Task: estimate the rev-vdW-DF2 result for Al(N(CH₃)₂)2* + CuI* → Al(N(CH₃)₂)2I* + Cu* on η2-CuAl(001) (axis convention b < c < a), Al/Cu termination.
Answer: Cu-I distance in the transition state (breaking bond) 3.04 Å, Al-I distance in the transition state (forming bond) 2.76 Å, magnitude of the transition state's imaginary frequency (rigid slab) 33 cm-1, net Bader charge on the adsorbate in the transition state -0.90 e and zero-point correction to the forward barrier -0.01 eV